Calculated properties

a-InGaZnO4, Ga atom (bonded to 5 O; 3.94 Å from the defect) at interstitial H (charge +1; as a hydroxyl; nearest metals Zn at 2.3 Å, Zn at 2.4 Å, Zn at 2.5 Å, In at 2.5 Å and In at 2.7 Å) by r2SCAN (remark: not checked against measurements; a learned potential made the glass; without the cell's charged background, about 0.2 eV higher per unit of positive charge; with the core hole its sign may differ) => initial-state Ga 1s binding-energy shift (relative to its element's mean in the defect-free film) -0.20 eV, initial-state Ga 1s binding-energy shift (relative to the same atom without the defect) 0.02 eV